Calculated properties

Crystal, Symmetry, System, Method, Remark, Result
Ge-doped tetragonal ZrO₂ (P42/nmc) with 6.25% of the cation sites substituted, -, "epitaxially strained to the (111) plane of the polar phase at +1% biaxial strain, in its own lowest-energy orientation, single Zr₃₀Ge₂O₆₄ SQS", r²SCAN+rVV10, not checked against measurements, average high-frequency dielectric constant ε∞ 5.01
Si-doped tetragonal HfO₂ (P42/nmc) with 6.25% of the cation sites substituted, -, "epitaxially strained to the (001) plane of the polar phase at -3% biaxial strain, in its own lowest-energy orientation, single Hf₃₀Si₂O₆₄ SQS", HSE06 on r²SCAN+rVV10 geometries, "not checked against measurements; the tetragonal cell is distorted, and is tetragonal only on average", calculated band gap (counting any defect levels) 6.11 eV
an isolated pair of neutral Mn and Lu atoms, -, "lowest electronic state found, relative to the separate atoms", scalar-relativistic Hartree-Fock, not checked against measurements, interaction potential at an internuclear distance of 2.2 Å 2.174 eV
Mo(110) (clean surface), -, "MoO2Cl2 adsorbed on a full inhibitor layer of isopropanol (bound by iPrOH → C3H7O* + ½ H2; 3.9 per nm²), 1.54 nm² periodic slab, gas held at 10 Pa", transition-state theory on optB88-vdW//r²SCAN+rVV10, not checked against measurements; with estimated vibrations, "log₁₀ of the equilibrium fractional surface coverage of the undissociated molecule at 400 °C, reactions excluded -6.9"
anatase TiO₂:Hf (1 Hf_Ti per 16 f.u.), -, "P4̄m2 phase, no external stress", r²SCAN+rVV10, not checked against measurements, avg. bond distance for Ti 1.947 Å; effective number of nearest neighbors around Ti 6; avg. bond distance for Hf 2.040 Å; effective number of nearest neighbors around Hf 5.9
the gas-phase ion-pair formation e⁻ + TiCl(OH)3 → Ti(OH)3⁺ + Cl⁻ + e⁻, -, -, B2GP-PLYP-D3(BJ)//ωB97X-D3(BJ), not checked against measurements, 0 K thermochemical threshold energy 8.03 eV
gas-phase reaction Ta(N(CH3)2)5 → Ta(CH3NCH2)(N(CH3)2)3 + HN(CH3)2, -, -, RPBE//PBE0-D3(BJ), the same calculation in ωB97M-V missed its lab check on main-group barriers, activation enthalpy at 298 K (one step) 122.8 kJ/mol
an adlayer of atomic N on Co(0001), -, 0.85 nm² cell, rev-vdW-DF2, -, φ (coverage 14.1 nm⁻²) 6.66 eV; layer-averaged Bader charge of the adsorbates at a surface density of 14.1 nm⁻² -0.66 e; φ (coverage 15.3 nm⁻²) 6.82 eV; layer-averaged Bader charge of the adsorbates at a surface density of 15.3 nm⁻² -0.63 e; φ (coverage 16.5 nm⁻²) 6.98 eV; layer-averaged Bader charge of the adsorbates at a surface density of 16.5 nm⁻² -0.61 e
vanadium metal, Im3̄m, "point defect Nᵢ, energetically preferred site, N with 6 neighboring V", r2SCAN meta-GGA, "run without spin, though r2SCAN would give the crystal moments", smallest ħω of the three localized N modes in a rigid host lattice 65 meV; second-lowest of the three local vibrational mode energies of N (host atoms fixed) 65 meV; highest N vibrational frequency ħω in the rigid-lattice approximation 91 meV
"bare α-quartz SiO2(0001), closed by siloxane bridges", -, "etch step (*O)4Si + HF(g) + H2O(g) → (*O)3SiF + *OH + H2O(g) (HF breaking the Si-O back bond, with H2O as the proton's relay), lateral cell size: 1.44 nm²", r²SCAN+rVV10, not checked against measurements, pre-reaction coadsorption energy of the two molecules (negative values indicate binding) -0.85 eV; reaction energy from separated reactants to separated products at the most favorable site found -1.14 eV
the reaction SiH3CH3* → CH3* + SiH3* on Si-terminated C49-TiSi2(021) (axes a < c < b), -, -, harmonic transition-state theory on optB88-vdW//rev-vdW-DF2, the same calculation in rev-vdW-DF2 missed its lab check on barriers, "log10 of the forward rate constant in s⁻¹ at 200 °C -4.3; log10 of the forward rate constant in s⁻¹ at 300 °C -1.5; log10 of the forward rate constant in s⁻¹ at 400 °C 0.5; log10(k_rev/s⁻¹) at 300 °C, per site at unit coverages -9.3; log10 of the fraction of gas-phase collisions with the surface that lead to reaction at 300 °C -14.3"
"dicobalt hexacarbonyl tert-butylacetylene adsorbed on Si0.5Ge0.5(100)-(2×1), with one H on each dimer atom", -, "intact molecule, surface coverage 0.41 nm^-2", rev-vdW-DF2//r²SCAN+rVV10, not checked against measurements; one random arrangement of the alloy, E_ads (negative for stable adsorption) -0.53 eV